{"formula": "C on Si's site near the interface of nitrided SiO2 on the polar faces of 4H-SiC", "case": "1.1 Å into the 4H-SiC from interface 2, the C face, (000-1), of 4H-SiC against nitrided SiO2, at a site bonded to 2 C + 2 N", "xc": "r2SCAN", "remark": "one site in one model; includes a wider rearrangement of the stack; its rebonding leaves an atom further out short of a bond; not converged with the cell's size; the same calculation in HSE06 missed its lab check", "trap energy ET − EV for the +2/+1 transition, with EV of 4H-SiC [eV]": 0.44}